Computed values

tetragonal YBiV2O8 in #119
functional: DD-r2SCANH with spin-orbit coupling
excess of the least direct gap over the band gap by DD-r2SCANH: 0.15 eV

OsGa3 in P42/mnm
functional: DD-r2SCANH with spin-orbit coupling
excess of the least direct gap over the band gap by DD-r2SCANH: 0.25 eV

monoclinic ThTa2O7 in #12
functional: DD-r2SCANH with spin-orbit coupling
excess of the least direct gap over the band gap by DD-r2SCANH: 0.00 eV

cubic MgPo in #216
functional: DD-r2SCANH with spin-orbit coupling
excess of the least direct gap over the band gap by DD-r2SCANH: 0.00 eV

tetragonal ordered InAs0.5P0.5 in #115
functional: DD-r2SCANH with spin-orbit coupling
excess of the least direct gap over the band gap by DD-r2SCANH: 0.00 eV

CaTe3O8 in C2/c
functional: DD-r2SCANH with spin-orbit coupling
excess of the least direct gap over the band gap by DD-r2SCANH: 0.09 eV

anatase TiO2
functional: DD-r2SCANH
excess of the least direct gap over the band gap by DD-r2SCANH: 0.35 eV

NaLiTe in Pnma
functional: DD-r2SCANH with spin-orbit coupling
excess of the least direct gap over the band gap by DD-r2SCANH: 0.29 eV

Mg4TeSe2S in P-4m2
functional: DD-r2SCANH with spin-orbit coupling
excess of the least direct gap over the band gap by DD-r2SCANH: 0.00 eV

ilmenite CdSnO3 in #148
functional: DD-r2SCANH with spin-orbit coupling
excess of the least direct gap over the band gap by DD-r2SCANH: 0.07 eV

rhombohedral Ba2LaSbO6 in #148
functional: DD-r2SCANH with spin-orbit coupling
excess of the least direct gap over the band gap by DD-r2SCANH: 0.05 eV

orthorhombic Cu2SiSeS2 in #44
functional: DD-r2SCANH with spin-orbit coupling
excess of the least direct gap over the band gap by DD-r2SCANH: 0.07 eV